Computed values

When RhMnZrHf in P4mm is calculated with r2SCAN, the abs(CQ) for Zr is 1.87 MHz, the highest zero-field quadrupole resonance frequency of the Zr nuclei is 0.560 MHz, the Vzz(Mn) is 2.21 ×10²¹ V/m², the Mn-site field-gradient asymmetry parameter is 0.00, the abs(CQ) for Mn is 17.6 MHz and the highest zero-field quadrupole resonance frequency of the Mn nuclei is 5.29 MHz.

When ordered Ga0.5Al0.5N in Pmc2_1 is calculated with r2SCAN, the abs(CQ) for Al is 1.16 MHz and the highest zero-field quadrupole resonance frequency of the Al nuclei is 0.325 MHz.

When NaSr3OsO6 in R-3c is calculated with r2SCAN, the abs(CQ) for Sr is 44.0 MHz, the highest zero-field quadrupole resonance frequency of the Sr nuclei is 7.28 MHz, the Vzz(O) is 5.99 ×10²¹ V/m², the O-site field-gradient asymmetry parameter is 0.14, the abs(CQ) for O is 3.71 MHz and the highest zero-field quadrupole resonance frequency of the O nuclei is 1.11 MHz.

We ran r2SCAN on Sr2Pd6AuSb in C2/m and found that its abs(CQ) for Sb is 202 MHz and its highest zero-field quadrupole resonance frequency of the Sb nuclei is 59.6 MHz.

When Sr8Ga2Ge in C2/m is calculated with r2SCAN, the abs(CQ) for Ge is 18.4 MHz and the highest zero-field quadrupole resonance frequency of the Ge nuclei is 3.07 MHz.

We ran r2SCAN on LiNbWO6 in P-421m and found that its abs(CQ) for Nb is 23.6 MHz, its highest zero-field quadrupole resonance frequency of the Nb nuclei is 3.80 MHz, its Vzz(W) is 7.49 ×10²¹ V/m² and its W-site field-gradient asymmetry parameter is 0.57.

When Pt3LaAs in I4mm is calculated with r2SCAN, the abs(CQ) for As is 11.2 MHz and the highest zero-field quadrupole resonance frequency of the As nuclei is 5.60 MHz.

We ran r2SCAN+U on Ni2MgBiO6 in R3 and found that its abs(CQ) for Mg is 3.63 MHz and its highest zero-field quadrupole resonance frequency of the Mg nuclei is 1.09 MHz.

When Au4CuHf in C2/m is calculated with r2SCAN, the abs(CQ) for Cu is 4.95 MHz and the highest zero-field quadrupole resonance frequency of the Cu nuclei is 2.49 MHz.

We ran r2SCAN on BaGaBO3F2 in P6_3/m and found that its abs(CQ) for Ga is 24.3 MHz, its highest zero-field quadrupole resonance frequency of the Ga nuclei is 12.1 MHz, its Vzz(B) is 2.58 ×10²¹ V/m², its B-site field-gradient asymmetry parameter is 0.00, its abs(CQ) for B is 2.53 MHz and its highest zero-field quadrupole resonance frequency of the B nuclei is 1.27 MHz.

When MoNbSr2O6 in Fm-3m is calculated with r2SCAN+U, the abs(CQ) for Nb is 1.77 MHz, the highest zero-field quadrupole resonance frequency of the Nb nuclei is 0.295 MHz, the Vzz(Mo) is -0.07 ×10²¹ V/m², the Mo-site field-gradient asymmetry parameter is 0.00, the abs(CQ) for Mo is 0.037 MHz and the highest zero-field quadrupole resonance frequency of the Mo nuclei is 0.011 MHz.

We ran r2SCAN on VUAgO6 in P2_1/c and found that its abs(CQ) for V is 1.72 MHz and its highest zero-field quadrupole resonance frequency of the V nuclei is 0.367 MHz.